First-principles data

* cubic Bi$_{2}$Pd(110) surface (Fm-3m), 9.5 Å film: r2SCAN meta-GGA mean distance to the nearest neighbour 2.834 Å, distance between the film's outermost nuclei 7.245 Å, shortest distance between two atoms 2.772 Å
* tetragonal MoSn$_{2}$O$_{6}$(001) surface (P4$_{2}$/mnm), 4.9 Å film: r2SCAN meta-GGA mean distance to the nearest neighbour 1.944 Å, distance between the film's outermost nuclei 3.115 Å, shortest distance between two atoms 1.880 Å
* BaPdZnSb2 (P4/nmm), (110) surface, 4.8 Å film: GGA-PBEsol mean distance to the nearest neighbour 2.790 Å, distance between the film's outermost nuclei 2.834 Å, shortest distance between two atoms 2.632 Å
* delafossite AgAlO2 (R-3m), (10-10) surface, 6.7 Å film: r2SCAN meta-GGA mean distance to the nearest neighbour 1.900 Å, distance between the film's outermost nuclei 5.803 Å, shortest distance between two atoms 1.803 Å
* orthorhombic Ge$_{3}$C$_{2}$(110) surface (Imm2), 11.4 Å film: r2SCAN meta-GGA mean distance to the nearest neighbour 2.023 Å, distance between the film's outermost nuclei 11.56 Å, shortest distance between two atoms 1.911 Å
* orthorhombic platinum digermanide(110) surface (Pnnm), 8.5 Å film: r2SCAN meta-GGA mean distance to the nearest neighbour 2.503 Å, distance between the film's outermost nuclei 6.978 Å, shortest distance between two atoms 2.448 Å
* tetragonal Ni$_{8}$P(101) surface (I4/mmm), 9.4 Å film: GGA-PBEsol mean distance to the nearest neighbour 2.336 Å, distance between the film's outermost nuclei 8.162 Å, shortest distance between two atoms 2.238 Å
* orthorhombic BaCaGe(100) surface (Pnma), 4.2 Å film: r2SCAN meta-GGA mean distance to the nearest neighbour 3.181 Å, distance between the film's outermost nuclei 3.074 Å, shortest distance between two atoms 3.070 Å
* Mn$_{3}$Sn, (10-10) slab, about 9 Å thick, with Pt for the outermost Sn: GGA-PBEsol (remark: doubtful) mean distance to the nearest neighbour 2.451 Å, height between the outermost atoms 7.512 Å, distance from a replaced site to the nearest atom of the rest of the film 2.570 Å
* cubic Zr$_{3}$Al$_{2}$O(001) surface (P4$_{1}$32), 5.5 Å film: r2SCAN meta-GGA mean distance to the nearest neighbour 2.338 Å, distance between the film's outermost nuclei 4.772 Å, shortest distance between two atoms 2.092 Å
* orthorhombic Pd$_{5}$Zn$_{2}$Si(100) surface (Pbam), 8.1 Å film: r2SCAN meta-GGA mean distance to the nearest neighbour 2.458 Å, distance between the film's outermost nuclei 7.001 Å, shortest distance between two atoms 2.344 Å
* orthorhombic scandium sesquitelluride(010) surface (Immm), 11.5 Å film: HSE06 hybrid DFT mean distance to the nearest neighbour 2.844 Å, distance between the film's outermost nuclei 9.626 Å, shortest distance between two atoms 2.783 Å